DFT results

compound, case, method, remark, result
the reaction O3* → O2* + O* on Ru(0001) precovered with 5.9 Cl per nm², 1.02 nm² cell, RPBE//rev-vdW-DF2, "no saddle, as the path falls straight to the products; the top lies below the separated reactants or products", "highest energy on the proposed pathway, referenced to products adsorbed on separate slabs 2.59 eV; peak energy of the proposed reaction pathway with respect to the gaseous reactant -1.88 eV"
"SiH₃CH₃* → SiH₂CH₃* + H* on CoSi₂(111), Si-terminated, 6.3 CH₂CHCH₂ nm⁻² precoverage", cell cross-section 1.12 nm^2, optB88-vdW//rev-vdW-DF2, "the same calculation in rev-vdW-DF2 missed its lab check on clean surfaces' barriers; the surface itself rearranges; the layer rearranges into a higher form than its reference, and a lower one may exist; the search may have missed a lower arrangement of the layer; no saddle was found on the path", "highest energy on the proposed pathway, referenced to products adsorbed on separate slabs 1.56 eV"
O₂* → 2 O* on EtCp-precovered Ir(211) (1.6 EtCp/nm²), cell cross-section 1.82 nm^2, rev-vdW-DF2, this method missed its lab check on clean surfaces' barriers; no saddle was found on the path, "highest energy on the proposed pathway, referenced to products adsorbed on separate slabs 2.70 eV; peak energy of the proposed reaction pathway with respect to the gaseous reactant -2.67 eV"
Si₃H₈* → SiH₃SiH₂SiH₂* + H* on Ni/Si-terminated NiSi(111) with 0.6 iPr-dad per nm², "1.54 nm² cell, iPr-dad: 1,4-diisopropyl-1,4-diazabutadiene", optB88-vdW//rev-vdW-DF2, "the same calculation in rev-vdW-DF2 missed its lab check on clean surfaces' barriers; getting through the layer probably has a higher barrier; no saddle, as the path falls straight to the products", "highest energy on the proposed pathway, referenced to products adsorbed on separate slabs 1.30 eV; peak energy of the proposed reaction pathway with respect to the gaseous reactant -0.64 eV"
surface reaction O₃_ads → O₂_ads + O_ads on Rh(211) with 5.6 × 10¹⁴ cm⁻² of preadsorbed Cl, cell cross-section 1.07 nm^2, optB88-vdW//rev-vdW-DF2, "the same calculation in rev-vdW-DF2 missed its lab check on clean surfaces' barriers; an adsorbed state may be short-lived; no saddle, as the path falls straight to the products; a reactant or product has no intact minimum", "highest energy on the proposed pathway, referenced to products adsorbed on separate slabs 1.30 eV"
reaction SiH₃Cl* → SiH₃* + Cl* on Ni-terminated δ-Ni₂Si(100) (axes b < a < c) precovered with 5.7 CO per nm², cell cross-section 1.05 nm^2, optB88-vdW//rev-vdW-DF2, "the same calculation in rev-vdW-DF2 missed its lab check on clean surfaces' barriers; the layer rearranges into a higher form than its reference, and a lower one may exist; the barrier may be too high, as the path starts above the reactants' lowest state; no saddle was found on the path", "highest energy on the proposed pathway, referenced to products adsorbed on separate slabs 0.84 eV"
the reaction Si3H8* → SiH3SiHSiH3* + H* on Si-terminated NbSi2(10-12) precovered with 6.5 Br per nm², 1.53 nm² cell, RPBE//rev-vdW-DF2, "the surface itself rearranges; the layer rearranges into a higher form than its reference, and a lower one may exist; an adsorbed state may be short-lived; the barrier may be far too high, as the top wasn't joined to the reactant; getting through the layer probably has a higher barrier; no saddle, as the path falls straight to the products", "highest energy on the proposed pathway, referenced to products adsorbed on separate slabs 1.06 eV"